First-principles data

With HSE06-D3(BJ)//r2SCAN+rVV10, we obtain for the etch step (*N)3Si(NH2) + HF(g) → (*N)2SiF(NH2) + *NH (HF breaking the Si-N back bond, with a neighbouring group of the surface as the proton's relay) on non-crystalline Si$_3$N$_4$ with surface concentrations [NH$_2$] = 4.3 nm⁻² and [NH] = 4.3 nm⁻² (Si site, reactant r(Si-N) = 1.73, 1.73, 1.79, 1.79 Å, rupture of the 1.79 Å bond, A$_{cell}$ = 1.16 nm²) (remark: r2SCAN+rVV10 missed its lab check on barriers; a higher saddle may lie on the way; its edge-sharing tetrahedra may be unusually reactive; one patch of a glass that a learned potential made; one site of one small amorphous model; the surface is metastable, as it has a lower form) a reaction barrier measured from the adsorbed initial state of 1.53 eV, a transition-state energy relative to the separated reactants of 0.59 eV and a reverse barrier height of 2.57 eV.
Calculations on the band of the antisymmetric deformation of CH3 bonded to N (4 modes per cell) at the reacting site after the step O-H* + SiMe2(NMe2)2 → O-SiMe2(NMe2)* + HNMe2 on hydroxylated monoclinic HfO2(-111), with 2.3 terminal OH and 2.3 bridging OH per nm² (1.3 nm² cell) with DFT-PBEsol (remark: such values missed their lab check in r2SCAN+rVV10; the product may have lower forms) yield an intensity-weighted centroid of the harmonic frequencies of 1421 1/cm.